Within r2SCAN, a sheet of Mo4TeSe2S5 (remark: doubtful) is found to have an ionization potential of 5.60 eV.
Within HSEsol, the BaIrIn₂(112̄0) surface in No. 160 (4.7 Å slab) is found to have a work function of 2.82 eV.
Nᵢ (q = 0) in Hf₃CrAl₂C₂ in No. 156 (32-atom supercell) was studied in HISS, where its net spin moment of the cell equals 8.266 μB and its largest spin moment on one atom equals 2.521 μB.
the Ti₂TaW₂Mo₄(1 0 0) surface in No. 12 (19.1 Å slab) was studied in PBEsol, where its surface energy equals 3.33 J/m2.
The (010) surface of Mg8Au3Sn2 in Cmmm (13.7 Å film) was studied in HSE06, where its work function equals 4.47 eV.
the In₂AlAs₂Sb(0 1 0) surface in No. 8 (10.8 Å slab) was studied in TPSS (remark: doubtful: it includes the strain energy of another functional's geometry), where its surface energy equals 0.44 J/m2.
CaNiGa4 in Pmma was studied in r2SCAN, where its lattice constant a equals 7.569 Å, its lattice constant b equals 3.963 Å and its lattice constant c equals 6.895 Å.
Within PBEsol, the NaSO₂(0 0 1) surface in No. 13 (14.4 Å slab) is found to have a work function of 3.94 eV.
Within HSE06, W substituting for Nb in Zr3NbCu2 in P4/mmm (1 in 4) is found to have a density of states within about 0.4 eV of the Fermi level of 0.918 states/eV per atom.
Within HSE06+D3, a two-dimensional structure of HfTeSe₄ in No. 12 (N = 2 layers) (remark: doubtful: the k-points may have missed a band edge, or a crossing of bands) is found to have an ionization potential of 5.82 eV.
A neutral Co vacancy in CoNi2AgAl4 in P4/mmm (32-atom cell) was studied in PBEsol+DMFT, where its largest lasting moment of a d shell in the paramagnet equals 0.245 μB and its largest instantaneous moment of a d shell equals 1.331 μB.
Within PBEsol, Au_Pt in RuPtNi₂ in No. 123 (substituted fraction x = 1/8) is found to have a density of states within about 0.4 eV of the Fermi level of 1.278 states/eV per atom.
Within PBEsol, the (001) surface of BaPdGe in P213 (13.5 Å film) is found to have a surface energy of 0.96 J/m2.
Within SevenNet-l3i5 (machine-learned potential), the PbSnO₃(1 1 0) surface in No. 12 (12.7 Å slab) is found to have a surface energy of 0.49 J/m2.
FePd₆Au₅ in No. 65 was studied in r2SCAN, where its bulk modulus equals 168 GPa.
A neutral In-on-Al antisite (next to 10 Al and 2 In) in InAl8 in I4/mmm (27-atom cell, Al-rich) was studied in r²SCAN+SOC, where its formation energy equals -0.08 eV.